Computed values

formula, space group, system, method, remark, result
"substrate-free HfO2 film with a thickness of 8 cation layers, cut parallel to the (101) plane of the polar Pca21 crystal", -, "P along c, adsorption of 1 NH2⁻ on the P+ surface and 1 H⁺ on the P− surface per 36 Å²", r²SCAN+rVV10, not checked against measurements, mean bond length in cation layer 7 (counted from the polarization's positive face) 2.124 Å; mean bond length in cation layer 8 (counted from the polarization's positive face) 2.065 Å
c-AsB, -, H_As, HSE, -, "distance from the H atom to its nearest neighbour, B (charge +1) 1.21 Å; displacement of the H atom from the lattice site (charge +1) 0.89 Å; distance from the H atom to its nearest neighbour, B (charge 0) 1.19 Å; displacement of the H atom from the lattice site (charge 0) 0.97 Å; distance from the H atom to its nearest neighbour, B (charge -1) 1.19 Å; displacement of the H atom from the lattice site (charge -1) 0.93 Å"
hydroxylated m-ZrO2(-111) with 4.5 bridging OH/nm², -, "bis(ethylcyclopentadienyl)ruthenium adsorbed on a full inhibitor layer of acetylacetone (enol) (bound by Hacac + OH* → C5H7O2* + H2O; 3.0 per nm²), 1.33 nm² periodic slab model", transition-state theory on r²SCAN+rVV10, not checked against measurements; with estimated vibrations, Arrhenius activation energy of molecular desorption (250 °C) 0.59 eV; log10 of the prefactor of molecular desorption in s⁻¹ (250 °C) 18.2; log10 of the rate constant of molecular desorption in s⁻¹ (150 °C) 11.1; log10 of the rate constant of molecular desorption in s⁻¹ (250 °C) 12.5
amorphous 3:1:2 indium-gallium-zinc oxide, -, "O atom (bonded to 2 In, 1 Ga and 1 Zn; 2.52 Å from the defect) at an O vacancy holding two H (charge +2; as one H on metal and a hydroxyl; the missing O was bonded to 2 In, 1 Ga and 1 Zn; nearest metals In at 2.0 Å, In at 2.2 Å, Ga at 2.2 Å, Zn at 2.9 Å and Ga at 3.4 Å)", HSE06 on r²SCAN geometries, such values missed their lab check; a learned potential made the glass, quadrupole coupling C_Q of ¹⁷O -2.14 MHz
amorphous In-Ga-Zn oxide (In:Ga:Zn = 4:1:1), -, "O atom (bonded to 3 In; 2.76 Å from the defect) at an O vacancy holding one H (charge -1; as H on metal; the missing O was bonded to 3 In and 1 Ga; nearest metals In at 2.2 Å, In at 2.2 Å, Ga at 2.6 Å, In at 2.9 Å and In at 3.0 Å)", LAK on r²SCAN geometries, "such values missed their lab check; a learned potential made the glass; metals trap two of the electrons, and in HSE06 such forms are almost never as stable as charge +1; includes a lasting rearrangement of the glass", quadrupole coupling C_Q of ¹⁷O 3.53 MHz
Mg_Al substitutional defect at the 180° DW on (21-30) in wz-AlN, -, "IDB*-type domain wall, kink period 2½ cells, stepping by propagation of existing kinks, biaxially strained +4% normal to the polar direction, charge -1, one defect for every 83 Å² of wall", r²SCAN+rVV10, "not checked against measurements; uncorrected for its images' field, which can attract the wall", barrier for the wall to step through the defect (easier direction) 0.538 eV; barrier for the wall to step through the defect (harder direction) 0.542 eV; highest overall climb for the wall to pass the defect (easier direction) 0.789 eV; highest overall climb for the wall to pass the defect (harder direction) 0.845 eV
"Cr–Rh pair (neutral atoms, isolated)", -, "lowest state found, E(AB) − E(A) − E(B)", scalar-relativistic r²SCAN, not checked against measurements, interaction energy (0.25 Å apart) 10993.1 eV; interaction energy (0.3 Å apart) 7147.5 eV; interaction energy (0.35 Å apart) 4787.5 eV; interaction energy (0.4 Å apart) 3340.2 eV; interaction energy (0.45 Å apart) 2394.4 eV; interaction energy (0.5 Å apart) 1759.4 eV
amorphous Ga-Zn mixed oxide with a molar Ga-to-Zn ratio of 1:1, -, "O atom (bonded to 3 Ga; 3.70 Å from the defect) at an O vacancy (charge +2; the missing O was bonded to 2 Ga and 1 Zn; nearest metals Ga at 1.9 Å, Ga at 2.0 Å, Zn at 2.2 Å, Zn at 3.1 Å and Ga at 3.2 Å)", r²SCAN, "not checked against measurements; a learned potential made the glass; without the cell's charged background, about 0.2 eV higher per unit of positive charge; with the core hole its sign may differ", initial-state O 1s binding-energy shift (relative to its element's mean in the defect-free film) 0.19 eV; initial-state O 1s binding-energy shift (relative to the same atom without the defect) 0.25 eV
amorphous SiO2 surface at a coverage of 4.1 OH per nm², -, "C atom (in C4H11O3Si; bonded to 3 H and C; one of 2 alike) of the adsorbed product of the step O-Si(OEt)3* + H2O → O-Si(OH)(OEt)2* + EtOH (earlier: Si(OEt)4 binds at O-H and loses OEt as EtOH), 0.69 nm⁻² coverage", HSE06 ΔSCF on r²SCAN+rVV10 geometries, "its lab check passed, but had no case like this; one small patch, and a learned potential made the glass; the surface is metastable, as it has a lower form; the product may have lower forms", "core-level C 1s binding energy (from the vacuum level of the adsorbate-free surface, calibrated to one measured line) 290.53 eV"
splitting of WO(C2H4)Cl3* into co-products WOCl3* and C2H4* on the (110) face of tungsten, -, -, RPBE//rev-vdW-DF2, "a bond is so stretched that an adsorbate may be little more than its pieces; the barrier may be far too high, as the path may not begin at the reactant's lowest pose; only an estimate, as no saddle converged", activation barrier from the adsorbed reactant 0.74 eV
tetragonal rutile O2Sn, -, "Al_Sn–V_O complex, lowest formation energy configuration for each q", HSE, the supercell may bias an open shell's anisotropy; not checked against measurements, "lowest principal value of the elastic dipole (positive if it expands the crystal) (charge +2, Fermi level at the valence band top) -21.0 eV; middle principal value of the elastic dipole (positive if it expands the crystal) (charge +2, Fermi level at the valence band top) -6.3 eV; highest principal value of the elastic dipole (positive if it expands the crystal) (charge +2, Fermi level at the valence band top) 8.7 eV"
zinc-blende Ge0.5Si0.5, -, "Se_Ge, ordered approximant, q = +1 defect with 1 unpaired e⁻", r²SCAN, -, displacement of Se from the lattice site 0.00 Å
gas-phase reaction InMe2(dmp) + H2O → InMe(OH)(dmp) + CH4, -, dmp: 3-dimethylaminopropyl, transition-state theory on r²SCAN-D4//PBE0-D3(BJ), not checked against measurements; the barrier from the reactants' complex may be much higher, log10 of the rate per molecule in s⁻¹ under 100 Pa of the co-reactant (200 °C) -2.8; log10 of the rate per molecule in s⁻¹ under 100 Pa of the co-reactant (300 °C) -1.9; log10 of the rate per molecule in s⁻¹ under 100 Pa of the co-reactant (400 °C) -1.3
Al, -, "diffusion of the Mg_Al-V_Al complex, path: the lowest for long-range travel", GGA-PBEsol, -, migration barrier 0.57 eV
"cerium-doped ZrO2 in the polar Pca2_1 phase, Ce on 6.25% of cation sites", -, "(111) epitaxial film, -1% biaxial strain, alloy modeled by one Zr30Ce2O64 SQS", r²SCAN+rVV10, -, effective coordination number of Ce 6.7; mean bond length of Ce 2.261 Å; effective coordination number of Zr 6.8; mean bond length of Zr 2.143 Å; effective coordination number of O 3.4; mean bond length of O 2.147 Å
InGaZnO4 in a low-density amorphous state at 4.75 g/cm³, -, "In atom (neighbours O at 2.07, 2.08, 2.15, 2.18 and 2.36 Å; nearest metal Zn at 3.04 Å; 2.5 Å from the defect) at an O vacancy (charge +1; the missing O was bonded to 2 In and 1 Zn; nearest metals In at 2.0 Å, In at 2.5 Å, Zn at 2.7 Å, Ga at 3.3 Å and In at 3.6 Å)", HSE06 on r²SCAN geometries, a learned potential made the glass; this form is never the stable one in HSE06, net s spin on the atom (in its PAW sphere) 0.001 electrons; net p spin on the atom (in its PAW sphere) 0.000 electrons; net d spin on the atom (in its PAW sphere) 0.001 electrons
"SiF3–OSi(OH)3 + H2O (aqueous Si–O cleavage assisted by HF, SiO2 cluster model)", -, "1 M etchant, 3 more waters treated explicitly, associative channel", r²SCAN-D4/SMD//B3LYP-D4, this method missed its lab check; the change with temperature is unreliable, "log10 of the Eyring rate per bond in s⁻¹ (80 °C, 1 mol/L of etchant) 5.1"
Cu at the coincidence interface of Mo(110) with Ti-terminated TiN(111), -, "one solute atom per 0.98 nm², matched at 14:13 surface cells, rotated by 0.8°, TiN strained by 0.2% and -2.7%", RPBE, "the same calculation in r2SCAN missed its lab check; an idealized interface, with no sites tried inside the TiN", Rice-Wang change in the work of separation per solute atom (negative if embrittling) (solute on the Mo fracture surface) -0.52 eV
"TiO2:Ge (rutile, 1 Ge_Ti in 8 f.u.)", -, "(101)-oriented film, in-plane lattice constants fixed to those of IrO2, space group P-1", r²SCAN+rVV10, not checked against measurements, mean bond length of Ti 1.949 Å; shortest bond of Ti 1.888 Å; effective coordination number of Ti 5.9; largest displacement of Ti from its ideal site 0.09 Å; mean bond length of Ge 1.902 Å; shortest bond of Ge 1.889 Å
the sixth intermediate in the aqueous cleavage of the Si-N bond of Si(OSiH3)(NH2)2-NHSiH3 (a cluster model of silicon oxynitride) by water (helped by H3PO4), -, "3 further explicit waters, etchant at 1 mol/L, associative path; at this point: adduct", B3LYP-D4/C-PCM, -, Si-N distance (bond to the leaving group) 1.839 Å
Si2ON2, Cmc21, Rh on Si's site, G₀W₀@r²SCAN + r²SCAN relaxation energies, less sure for a partly filled d or f shell; the host's gap may be too narrow; not converged with the cell's size; not checked against measurements, transition level above valence band (+1/0) 1.94 eV; transition level above valence band (0/-1) 3.55 eV; transition level above valence band (-1/-2) 4.73 eV
MgO, Fm-3m, "B on O's site, charge +3, B relaxed off the site, like an interstitial beside a vacancy, no free-carrier scattering, 1e20 defects/cm³", HSE06 (partly with r²SCAN force constants) + T-matrix and Boltzmann transport, the same calculation in r2SCAN missed its lab check on dopants that give free carriers, lattice thermal conductivity at 300 K (with only the defect's mass change) 54.5 W/(m K)
surface reaction SiH2N(C(CH3)(NCH(CH3)2))(CH(CH3)2)(ads) → SiHN(C(CH3)(NCH(CH3)2))(CH(CH3)2)(ads) + H(ads) on Cu(111), -, -, r²SCAN+rVV10//rev-vdW-DF2, not checked against measurements, reaction energy (each species adsorbed separately) 0.03 eV
Si–N bond cleavage by F⁻ in the silicon nitride cluster model Si(OH)2F-NHSiH3 in aqueous solution, -, "1 M etchant, 3 more waters treated explicitly, associative channel", LC-ωPBE-D3(BJ)/SMD//B3LYP-D4, this method missed its lab check; ωB97M-V's Si-N barriers are far below those from measured etch rates, "Gibbs energy barrier at 25 °C (largest rise from the reactants or any minimum reached first) 61.0 kJ/mol; log10 of the Eyring rate per bond in s⁻¹ (25 °C, 1 mol/L of etchant) 2.1"
the aqueous cleavage of the Si-O bond of Si(OH)3-OSiH3 (a cluster model of SiO2) by HF with acetic acid, -, "3 further explicit waters, etchant at 1 mol/L, its parts already together, associative path", PBE0-D3(BJ)/SMD//B3LYP-D4, this method missed its lab check, "Gibbs energy barrier at 25 °C (largest rise from the reactants or any minimum reached first) 47.1 kJ/mol; log10 of the Eyring rate per bond in s⁻¹ (25 °C, 1 mol/L of preassociated etchant) 4.5"
Al(CH3)2Cl + SiCl4 → Al(CH3)Cl2 + SiCl3CH3 ligand-exchange transition state in the gas phase, -, singlet pathway, ωB97X-D3(BJ), -, magnitude of the imaginary frequency 174 cm-1; Al-Si distance (additional bond between the two reactants) 2.93 Å; Al-Si Mayer bond order (additional bond between the two reactants) 0.12; total Hirshfeld charge on the first reactant's atoms -0.05 e
clean cobalt (0001) versus OH-terminated amorphous SiO2 (4.1 OH/nm²), -, "initial uptake of tricarbonyl(trimethylenemethane)ruthenium after the inhibitor aniline (100 Pa; a full layer wherever it stays), precursor partial pressure 10 Pa", transition-state theory on optB88-vdW//r²SCAN+rVV10 (no better than guessing on published processes), "r2SCAN+rVV10 missed its lab check on sticking probabilities; first steps on ideal surfaces, not a film's selectivity; one patch of a glass that a learned potential made; the limits are for a further step that takes 1 s or no time; the reference surface relaxed to a lower form; the slab has a lower form; this approach missed its lab check on selectivity; uptake on Co(0001) is rough", lower limit of log10 of the uptake rate on Co(0001) over that on SiO2 (250 °C) -3.0; lower limit of log10 of the uptake rate on Co(0001) over that on SiO2 (350 °C) -2.5; upper limit of log10 of the uptake rate on Co(0001) over that on SiO2 (250 °C) -0.7; upper limit of log10 of the uptake rate on Co(0001) over that on SiO2 (350 °C) 1.5
interstitially incorporated W in amorphous WN, -, "initially placed in the largest voids and relaxed, averaged over sites", r²SCAN, not checked against measurements; a learned potential made the glass, solution energy (against bulk W) 0.69 eV
gas-phase protolysis Cu(acac)2 + HCl → Cu(acac)Cl + Hacac, -, "Hacac: acetylacetone (enol), acac: acetylacetonate", transition-state theory with Eckart tunneling on PBE0-D3(BJ)//ωB97X-D3(BJ), the same calculation in ωB97M-V missed its lab check on rates, "log10 of the rate constant in cm³ molecule⁻¹ s⁻¹ (100 °C, high-pressure limit) -16.6; log10 of the rate constant in cm³ molecule⁻¹ s⁻¹ (200 °C, high-pressure limit) -15.8; log10 of the rate constant in cm³ molecule⁻¹ s⁻¹ (300 °C, high-pressure limit) -15.3; log10 of the rate constant in cm³ molecule⁻¹ s⁻¹ (400 °C, high-pressure limit) -14.9"
SiF4 adsorbed on δ-Ni2Si(100) (b < a < c setting) with Ni termination, -, -, rev-vdW-DF2, this method missed its lab check on binding energies, harmonic free energy of adsorption at 10 Pa (200 °C) 0.82 eV; harmonic free energy of adsorption at 10 Pa (300 °C) 1.03 eV; harmonic free energy of adsorption at 10 Pa (400 °C) 1.23 eV
Al5Mo, No. 167, "Al_i, (Al-Al)_Al split interstitial, lowest-energy form found", r²SCAN + dilute-defect thermodynamics, not checked against measurements, effective (Arrhenius) formation energy at 300 °C (stoichiometric crystal) 4.65 eV; effective (Arrhenius) formation energy at 300 °C (0.2 at.% excess Al) 4.49 eV; effective (Arrhenius) formation energy at 300 °C (0.2 at.% excess Mo) 5.04 eV
gas-phase electron-impact dissociative ionization e + CF2ClI → CF2Cl⁺ + I + 2e, -, -, r²SCAN-D4//ωB97X-D3(BJ), -, thermochemical threshold energy at 0 K 10.51 eV